PBE run on monoclinic ScInSi2O7 in C2, ε_[010] = +1%, uniaxial finished: longest distance from Si to its first shell of neighbours = 1.655 Å, mean transverse strain = -0.318 %
PBE+D3 run on orthorhombic In2GaSb3 in Imm2 (remark: doubtful: it includes the strain energy of another functional's geometry) finished: formation energy = -0.13 eV/atom
LDA run on orthorhombic W3O5Se4 in Amm2, at a pressure of 0.5 GPa finished: volume = 20.7 Å³/atom
MACE-MPA-0 (machine-learned potential) run on monoclinic Pb2LaNbO6 in C2/m, +1% biaxial strain parallel to (010) finished: energy relative to the unstrained cell = 1.588 meV/atom, mean in-plane stress, positive in tension = 1.573 GPa
MACE-MPA-0 (machine-learned potential) run on monoclinic MgHfSi2O7 in C2 (remark: without LO-TO splitting) finished: highest zone-center phonon = 1093 cm-1
PBE run on hexagonal WSiC2 in P63mc finished: formation energy = 0.27 eV/atom
PBE run on tetragonal GaBP2 in P-4m2 finished: volume = 16.2 Å³/atom
PBE run on orthorhombic HfTiZr2S8 in C222, +3% biaxial strain in (100), no Poisson relaxation finished: energy relative to the unstrained cell = 13.63 meV/atom, mean in-plane stress, positive in tension = 3.091 GPa
EAM (force field) run on tetragonal AuNi2 in I4/mmm finished: lowest optical phonon at the zone centre (negative if imaginary) = 147.1 cm⁻¹
PBE run on HfNi2Si2 in I4/mmm, +1.6% biaxial strain in the (001) plane finished: lattice constant a = 3.812 Å, lattice constant c = 9.530 Å, density = 8.441 g/cm³, mean distance to the nearest neighbour = 2.401 Å, shortest distance from Si to its first shell of neighbours = 2.269 Å, longest distance from Si to its first shell of neighbours = 2.305 Å
PBE+D3(BJ) run on BAlP2 in R3m finished: volume = 15.7 Å³/atom
LAK run on hexagonal PbSrHf2O6 in P-6m2, with the lattice vectors of PbSrPt2O6 (remark: doubtful) finished: hole mass (harmonic mean over directions) = 1.466 m_e